DFT results

[HSE06] monoclinic ordered BeZn2SeTe1.5S0.5 in Cm: formation energy = -0.71 eV/atom
[r2SCAN+D4] tetragonal RbKCdTe2 in I-4m2: hole mass (harmonic mean over directions) = 0.663 m_e
[LDA] hcp nickel (remark: without LO-TO splitting): highest zone-center phonon = 340 cm-1
[r2SCAN] monoclinic ordered InSb0.75P0.25 in Cm, uniaxial strain ε = -1% along [001]: lowest optical phonon at the zone centre (negative if imaginary) = 30.85 cm⁻¹